{"formula": "Mg3ZnO4", "sg": "Cm", "xc": "r2SCAN+rVV10", "formation energy [eV per atom]": -2.59}
{"formula": "Hf2AlSi2", "sg": "Immm", "xc": "r2SCAN meta-GGA", "formation energy [eV per atom]": -0.67}
{"formula": "Al2VS4", "sg": "R-3m, #166", "xc": "r2SCAN+rVV10", "formation energy [eV per atom]": -1.27}
{"formula": "ordered Cd0.5Zn0.5As2", "sg": "F222, #22", "xc": "r2SCAN+rVV10", "formation energy [eV per atom]": -0.14}
{"formula": "WTe2", "sg": "Pnma, #62", "xc": "r2SCAN meta-GGA", "formation energy [eV per atom]": -0.12, "measured": "WTe2 (Pmn21): formation enthalpy = -38 kJ/mol (single crystal, 298.15 K, fluorine combustion calorimetry)"}
{"formula": "SiTe2", "sg": "P63/mmc, #194", "xc": "vdW-DF3-opt2", "formation energy [eV per atom]": 0.22}
{"formula": "inverse trirutile Cr2WO6", "xc": "r2SCAN+U", "formation energy [eV per atom]": -2.32}
{"formula": "spinel Zr3N4", "xc": "HSE06 hybrid DFT", "formation energy [eV per atom]": -1.65}
{"formula": "Sc4RhPt3", "sg": "Im-3m, #229", "xc": "r2SCAN meta-GGA", "formation energy [eV per atom]": -1.24}
{"formula": "CdAlSbSe", "sg": "Pmn21", "xc": "r2SCAN+rVV10", "formation energy [eV per atom]": -0.51}
{"formula": "RbPrZnS3", "sg": "Pnma, #62", "xc": "r2SCAN+rVV10", "formation energy [eV per atom]": -1.72}
{"formula": "zinc-blende LuN", "xc": "HSE06 hybrid DFT", "formation energy [eV per atom]": -1.58, "measured": "LuN (rock salt, Fm-3m): formation enthalpy = -339 kJ/mol"}
{"formula": "RbNi2CoO6", "sg": "C2/m, #12", "xc": "r2SCAN+U", "formation energy [eV per atom]": -1.15}
{"formula": "Ac4Cd5In3", "sg": "P3m1, #156", "xc": "r2SCAN+rVV10", "formation energy [eV per atom]": -0.52}
{"formula": "Cd4TeSeS2", "sg": "I-42m", "xc": "r2SCAN+rVV10", "formation energy [eV per atom]": -0.68}
{"formula": "Al2WO6", "sg": "P-31m", "xc": "r2SCAN meta-GGA", "formation energy [eV per atom]": -2.83}
{"formula": "IBr", "sg": "Cmcm, #63", "xc": "HSE06+D3", "formation energy [eV per atom]": -0.06, "measured": "IBr (Cmc21): formation enthalpy = -2.5 kcal/mol (298 K)"}
{"formula": "HfZrC", "sg": "R-3m, #166", "xc": "r2SCAN meta-GGA", "formation energy [eV per atom]": -0.73}
{"formula": "Mg4Zr3N7", "sg": "R3, #146", "xc": "r2SCAN meta-GGA", "formation energy [eV per atom]": -1.41}
{"formula": "TiTa3C4", "sg": "Pm-3m, #221", "xc": "r2SCAN meta-GGA", "formation energy [eV per atom]": -0.81}
{"formula": "NaZnSnSb", "sg": "P212121, #19", "xc": "r2SCANh", "formation energy [eV per atom]": -0.26}
{"formula": "Nb2ON2F", "sg": "P-1, #2", "xc": "r2SCAN meta-GGA", "formation energy [eV per atom]": -2.02}
{"formula": "TaMoO4", "sg": "I41md, #109", "xc": "r2SCAN+U", "formation energy [eV per atom]": -2.71}
{"formula": "CsGeSe2", "sg": "C2/m, #12", "xc": "r2SCAN+rVV10", "formation energy [eV per atom]": -0.84}
{"formula": "SmNi2P2", "sg": "I4/mmm, #139", "xc": "r2SCAN meta-GGA", "formation energy [eV per atom]": -1.08}
{"formula": "K7LiTe", "sg": "P-6m2", "xc": "r2SCAN meta-GGA", "formation energy [eV per atom]": -0.39}
{"formula": "KNa4Ca4V4O16F", "sg": "I-4", "xc": "r2SCAN meta-GGA", "formation energy [eV per atom]": -2.86}
{"formula": "TmYO2(O2)", "sg": "Cm, #8", "xc": "r2SCAN meta-GGA", "formation energy [eV per atom]": -3.28}
{"formula": "Ti2TaW", "sg": "F-43m, #216", "xc": "r2SCAN meta-GGA", "formation energy [eV per atom]": -0.01}
{"formula": "LaSiO", "sg": "R-3m, #166", "xc": "r2SCAN meta-GGA", "formation energy [eV per atom]": -2.29}
{"formula": "YBiTe3", "sg": "Fddd, #70", "xc": "HSE06 hybrid DFT", "formation energy [eV per atom]": -0.94}
{"formula": "(NO)(B2F7)", "sg": "P21, #4", "xc": "r2SCAN+rVV10", "formation energy [eV per atom]": -2.40}